Calculated properties

Within PBEsol on HSE06 geometries, Mo(Al) in α-Al2O3 (charge 0, spin 3/2, about C3 symmetry, nucleus: Mo with 6 O at 2.03 to 2.08 Å, part of the defect and with the most spin) (remark: not checked against measurements) is found to have a quadrupole coupling constant e²qQ/h of ⁹⁵Mo of -0.55 MHz.